Zr₃Al (space group Pm-3m, no. 221)
functional: r²SCAN
root mean square Fermi speed: 0.41 ×10⁶ m/s
coupling weighted logarithmic mean phonon energy: 17 meV
coupling weighted root mean square phonon energy: 18 meV
lambda times mean square phonon energy: 150 meV²
phonon energy below which half of lambda lies: 17 meV
highest phonon energy: 32 meV

BiSnSbO6 (space group P-31c)
functional: HSE06
electronic permittivity: 4.44
refractive index: 2.11
birefringence: 0.037
reflectance below the gap: 0.127
electronic polarisability: 15.7 Å³ per formula unit

Sr₂Sc₂(B₂O₅)(BO₃)₂ (space group P-1, no. 2), electrons as charge carriers
functional: HSE06 with spin–orbit coupling
remark: The electrons are so heavy that they may hop rather than move in bands, which the calculation assumes
Seebeck coefficient at 600 K (doping 1e+18 per cm³): -799 μV/K
Seebeck coefficient at 600 K (doping 1e+19 per cm³): -600 μV/K
Seebeck coefficient at 600 K (doping 1e+20 per cm³): -402 μV/K
Seebeck coefficient at 600 K (doping 1e+21 per cm³): -207 μV/K

ordered Ga₀.₂₅Al₀.₇₅Sb (space group P-43m, no. 215)
functional: r2SCAN and r2SCAN+rVV10
highest polar longitudinal frequency: 341 cm-1